Calculated properties

compound	space group	case	functional	remark	result
α-In$_2$Se$_3$-type In$_2$S$_2$Se QL, atomic order S-In-Se-In-S (bottom first)	-	in a form with sixfold metals and the middle anion off-centre, on the polar form's lattice	LDA	not checked against measurements	energy relative to the polar form -103.26 meV per 5-atom cell
gaseous V(OH)2	-	name: dihydroxovanadium	binary-encounter-Bethe (BEB) theory on G0W0 levels//ωB97X-D3(BJ)	not checked against measurements	total electron-impact ionization cross section Q$_{ion}$(50 eV) 7.79 Å²; total electron-impact ionization cross section Q$_{ion}$(70 eV) 8.49 Å²; total electron-impact ionization cross section Q$_{ion}$(100 eV) 8.60 Å²; total electron-impact ionization cross section Q$_{ion}$(200 eV) 7.34 Å²; total electron-impact ionization cross section Q$_{ion}$(500 eV) 4.61 Å²; total electron-impact ionization cross section Q$_{ion}$(1000 eV) 2.87 Å²
organosilica glass (SiCOH) with equimolar CH3 and Si (model composition Si$_{22}$C$_{22}$O$_{33}$H$_{66}$)	-	one Cl2 molecule	transition-state theory on r2SCAN on r2SCAN+rVV10 geometries	not checked against measurements; the glass is a bond-switching model; for the intact gas, which may also react with the glass; uncertain by an order of magnitude or more; a real film may be far more permeable; in some cells what the saddle joins is unconfirmed, or the barrier is only a lower bound for its path, or a lower path may be missing, or one of the path's saddles is unconfirmed, so the barrier may be too low, or the top is approximate, as no saddle converged	lg P at 25 °C (permeability P in mol/(m·s·Pa), dilute permeant, median over 5 cells) -29.6; lg P at 200 °C (permeability P in mol/(m·s·Pa), dilute permeant, median over 5 cells) -24.4; lg P at 400 °C (permeability P in mol/(m·s·Pa), dilute permeant, median over 5 cells) -21.7
Si dangling bond (backed by three Si) with added S near the interface of SiO2 on Si0.75Ge0.25(001) strained to Si	-	0.8 Å from interface 2 on the Si$_{0.75}$Ge$_{0.25}$ side	r²SCAN	one site in one model; shallow levels aren't counted; a lower structure may be missing; the passivant also bonds to other atoms; the defect moves or rebonds away from this site; its depth differs with its charge	lowest-energy charge state with the Fermi level at the Si$_{0.75}$Ge$_{0.25}$ valence band edge 1 e; most stable defect charge when the Fermi energy is at the bottom of the Si$_{0.75}$Ge$_{0.25}$ conduction band -1 e
tetragonal strontium titanium oxide	-	osmium dopant on a titanium site (OsTi), charge -1, spin 1/2, about C4h symmetry, nucleus: O with 2 Ti at 1.92 to 1.99 Å and 2 Sr at 2.66 to 2.71 Å, 4.4 Å from the atom with the most spin, mean of 8 alike	r2SCAN on HSE06 geometries	some of the distortion may be the host's own; in a test radical the isotropic part was over 25% off the all-electron value	¹⁷O A$_{iso}$ -0.30 MHz; ¹⁷O anisotropic hfi parameter (A∥ − a)/2 -0.19 MHz
one Sr atom on suspended single-layer 1T-PtSe$_2$ with a closest-spaced pair of V_Se, one per face	-	-	r2SCAN+rVV10	this method missed its lab check	binding energy at the most stable site, relative to the free atom (positive = bound) 5.09 eV; E$_{TS}$ (through-sheet penetration, free atom = 0) -3.47 eV; E$_f$ at the lowest-energy site (μ_Sr = bulk Sr) -3.11 eV; relative energy of the pass-through transition state (zero: Sr atom in its bulk) -1.50 eV; ΔE at the most stable site, relative to an adatom on the defect-free sheet -2.31 eV; energy relative to an adatom on the pristine sheet at the transition state for passing through -0.69 eV
Si–O bond scission in Si(OH)$_3$-OSiH$_3$, a molecular model of SiO$_2$, via acidic hydrolysis with H$_3$O⁺ in water	-	6 additional explicit waters, etchant concentration 1 mol/L, associative mechanism, alternative to the lowest-energy path located	ωB97M-V/SMD//B3LYP-D4	this method missed its lab check; probably too high, as the hydronium must stay beside the bond	largest free energy barrier at 25 °C measured from the reactants or any preceding minimum 75.4 kJ/mol
fluorinated monoclinic ZrO$_2$(001) surface bearing 7.5 bridging F/nm², after 0.9 O/nm² were each substituted by 2 F	-	removal of one surface atom as ZrF4(g), 1.07 nm² surface cell	r2SCAN+rVV10	not checked against measurements; a rebuilt layer, which a real surface needn't reach; an upper bound	energy cost of removal at the easiest site found, with any ligands abstracted from the surface 5.08 eV
B-Ta2O5	C2/c	interstitial Co, in the growth that favours it most, with chemical potentials relative to the elements of 0 eV for Co	r2SCAN with HSE06 band edges	a lower state may be missing; not checked against measurements	E$_f$(q = +4, E$_F$ = E$_{VBM}$) -8.64 eV; E$_f$(q = +3, E$_F$ = E$_{VBM}$) -7.75 eV; E$_f$(q = +2, E$_F$ = E$_{VBM}$) -5.56 eV; E$_f$(q = +1, E$_F$ = E$_{VBM}$) -2.37 eV; energy of defect formation with the Fermi level at the gap centre -0.82 eV
distorted cubic TaN(100) without adsorbates	-	Si atom (bonded to 4 O, and to N of the surface) of intact adsorbed Si(OEt)4, θ = 0.65 nm⁻²	RPBE ΔSCF on r2SCAN+rVV10 geometries	not checked against measurements; the thin slab distorts; the surface is metastable, as it has a lower form; the slab is probably too thin, so it may be 0.4 eV off; the hole is probably overscreened in this small cell	core-level Si 2p3/2 binding-energy shift (relative to Si bonded to 4 O in gaseous Si(OEt)4, after adding the adsorbate-free surface's work function) -1.11 eV
amorphous indium-gallium oxide (1:2 In:Ga)	-	Ga atom (bonded to 4 O; to 5 O without the defect; 2.02 Å from the defect) at an O vacancy (charge +2; the missing O was bonded to 1 In and 2 Ga; nearest metals Ga at 2.0 Å, Ga at 2.3 Å, In at 2.5 Å, Ga at 2.9 Å and Ga at 3.1 Å)	r²SCAN	not checked against measurements; a learned potential made the glass; without the cell's charged background, about 0.2 eV higher per unit of positive charge; with the core hole its sign may differ	initial-state contribution to the Ga 1s binding energy shift from the average over Ga atoms in the defect-free film 0.52 eV; initial-state Ga 1s core-level binding energy shift relative to the same atom in the defect-free structure 0.41 eV
fluorinated MgO(111), with 13.1 F per nm²	-	reaction Mg* + F* + Al(CH3)3(g) → Mg(CH3)* + AlF(CH3)2(g) at a top Mg atom (originally bonded to 3 O and 3 F), 1.22 nm² surface cell	RPBE//r2SCAN+rVV10	not checked against measurements	reaction energy of the ligand's uptake 1.14 eV
bare Ge(100) p(2×2) surface with tilted dimers	-	surface Ge atom (bonded to 3 Ge, and to W of the adsorbate; 0.2 Å below the adsorbate-free surface's top heavy atom) beside reacted W(CO)6 (split into C5O5W (on Ge) and CO (on Ge)), θ = 0.78 nm⁻²	r2SCAN on r2SCAN+rVV10 geometries	other products may be lower	net Bader charge of the germanium atom in the ground state 0.04 e; net Bader charge of the core-ionized germanium atom, core-hole charge included -0.28 e
InAl3P4	P-43m	Pb on In's site, an ordered alloy	HSE	a lower state may be missing; this method missed its lab check on levels	E$_{ZPL}$ (hole capture, initial charge 0) 1.81 eV; reorganisation energy λ for hole capture by a centre of charge 0 0.22 eV; avg. phonon energy (h⁺ capture at q = 0) 41 meV; HR factor S, lower limit (h⁺ capture, charge state 0) 5.4; classical barrier height E$_b$ for nonradiative h⁺ capture at q = 0 2.87 eV; PL peak position for radiative hole capture by the 0 charge state 1.59 eV
As vacancy near the HfO$_2$/In-terminated InAs(001) interface	-	8.1 Å deep in InAs, measured from interface 1 (upper cation-terminated (001) face of InAs against HfO$_2$), 4 In neighbours	HSE	one site in one model	integrated spin density in charge state +2 1 Bohr magnetons; shortest In···In separation across the vacancy, charge state +2 4.47 angstrom; peak single-atom spin from Hirshfeld population analysis, on In, in the +2 charge state 0.37 Bohr magnetons
ZB gallium(III) arsenide	-	vacancy–arsenic defect pair (VGa–AsGa), charge -2, spin 1/2, about Cs symmetry, nucleus: As with 3 Ga at 2.43 to 2.44 Å, 7.84 Å from the atom with the most spin	PBEsol on HSE06 geometries	-	Voronoi spin population of the atom 0.022 electrons
RhClF5 + HCl → RhCl2F4 + HF (gas-phase protonolysis)	-	-	r2SCAN-D4//ωB97X-D3(BJ)	the same calculation in ωB97M-V missed its lab check on transition metals' reaction enthalpies; a species has a lower, rearranged form	ΔH$_r$(T = 298 K) -30.3 kJ/mol
gaseous LaCl2(NCO)	-	name: dichloro(isocyanato)lanthanum	G0W0@ωB97X-D3(BJ)//ωB97X-D3(BJ)	not checked against measurements	negative of the energy of occupied level 1 relative to vacuum, counted from the highest, degenerate levels grouped 10.8 eV; negative of the energy of occupied level 2 relative to vacuum, counted from the highest, degenerate levels grouped 11.5 eV; negative of the energy of occupied level 3 relative to vacuum, counted from the highest, degenerate levels grouped 11.8 eV; negative of the energy of occupied level 4 relative to vacuum, counted from the highest, degenerate levels grouped 12.1 eV; negative of the energy of occupied level 5 relative to vacuum, counted from the highest, degenerate levels grouped 12.3 eV; negative of the energy of occupied level 6 relative to vacuum, counted from the highest, degenerate levels grouped 15.1 eV
gaseous BMe3(NCMe)	-	name: (acetonitrile)trimethylboron	binary-encounter-Bethe (BEB) theory on G0W0 levels//ωB97X-D3(BJ)	not checked against measurements	total electron-impact ionization cross section Q$_{ion}$(70 eV) 19.4 Å²; total electron-impact ionization cross section Q$_{ion}$(100 eV) 18.7 Å²; total electron-impact ionization cross section Q$_{ion}$(200 eV) 14.6 Å²; total electron-impact ionization cross section Q$_{ion}$(500 eV) 8.48 Å²; total electron-impact ionization cross section Q$_{ion}$(1000 eV) 5.11 Å²
a shorted capacitor of wurtzite Al0.67Sc0.33N (0001) between Ti-ended TiN(111) electrodes	-	8 cation planes thick, ordered alloy with zigzag chains of the rarer cation, rock-salt TiN strained to fit the film, abrupt single-domain model, with Nb in place of the metal of the electrode's first plane at its top interface, polarized toward the top interface	LDA on r2SCAN+rVV10 geometries	not checked against measurements; the electrode is strained by up to 5.6%	out-of-plane internal field E$_{int}$ in the film (positive if parallel to the polarization) 4.8 MV/cm
wurtzite AlN	P63mc	Ga on Al's site next to a vacancy of N, charge +2, spin 1/2, about Cs symmetry, nucleus: N with 4 Al at 1.84 to 1.92 Å, 3.71 Å from the atom with the most spin, mean of 2 alike	DD-PBE0 on HSE06 geometries	-	¹⁴N Fermi contact hyperfine constant 4.77 MHz; axial part b of the ¹⁴N hyperfine interaction (A∥ = a$_{iso}$ + 2b) 1.58 MHz; quadrupolar coupling constant C$_Q$ for nitrogen-14 0.45 MHz; Voronoi spin population of the atom 0.029 electrons
the reaction Mo(CH2CHCH2)4* + H* → Mo(CH2CHCH2)3* + CH3CHCH2* on Mo(110) precovered with 11.4 H per nm²	-	1.75 nm² cell	optB88-vdW//rev-vdW-DF2	the same calculation in rev-vdW-DF2 missed its lab check on clean surfaces' barriers; the barrier may be too high, as the path starts above the reactants' lowest state; an earlier saddle may be higher; the clean surface's cell may differ in width; the clean surface's value is doubtful	ΔΔE_TS (covered − clean, each vs. gas phase) 1.44 eV
pristine wurtzite ZnO(10$\bar{1}$0)	-	Cl atom (bonded to 2 Zn of the surface; Cl-surface Zn 2.25 to 2.47 Å) of the adsorbed product of the step TiCl3* → TiCl2* + Cl* (earlier: TiCl4 dissociates at its bond to Cl), θ = 0.75 nm⁻²	r2SCAN+rVV10	the product may have lower forms	vertical distance above the highest heavy atom of the adsorbate-free surface 2.1 angstrom
α-aluminium oxide	-	molybdenum dopant on an aluminum site (MoAl), charge -1, spin 1, about C3 symmetry, nucleus: Al with 6 O at 1.80 to 2.00 Å, 3.29 Å from the atom with the most spin, mean of 3 alike	HSE	-	²⁷Al nuclear quadrupole coupling constant (NQCC) -4.55 MHz; asymmetry of the EFG tensor 0.64; Voronoi spin population of the atom 0.004 electrons; s-orbital spin population in the atom's PAW sphere 0.001 electrons; spin-up minus spin-down p occupation in the atom's PAW sphere 0.001 electrons; d-orbital spin population in the atom's PAW sphere 0.001 electrons